Calculated properties

At the r²SCAN+SOC level, the (110) surface of YAlC in Cmcm, orthorhombic (16.2 Å thick film) shows a work function of 3.23 eV.
At the WC level, the (100) surface of Hf<sub>2</sub>Zr<sub>3</sub>C<sub>5</sub> in C2/m, monoclinic (9.5 Å thick film) shows a work function of 3.58 eV.
At the HSE06 level, the (100) surface of Sr<sub>4</sub>Au<sub>2</sub>N in I4/mmm, tetragonal (10.1 Å thick film) shows a work function of 2.37 eV.
At the r²SCAN level, the (110) surface of HfPd2Ag in P4/mmm (9.6 Å film) shows a work function of 4.39 eV.
At the MS-B86bl level, the (110) surface of Ba<sub>2</sub>Al in C2/m, monoclinic (8.8 Å thick film) (remark: doubtful: a label or description may not fit the structure that was computed) shows a work function of 2.10 eV.
According to HSEsol, the (001) surface of Zr<sub>2</sub>Ti<sub>2</sub>C<sub>3</sub> in C2/m, monoclinic (10.5 Å thick film) has a work function of 3.40 eV.
According to r²SCAN, the (100) surface of BaMg<sub>2</sub>Sn<sub>2</sub> in P4/nmm, tetragonal (4.9 Å thick film) has a work function of 3.17 eV.
At the LDA level, the (110) surface of BaYAg2 in P4/mmm (10.6 Å film) shows a work function of 2.02 eV.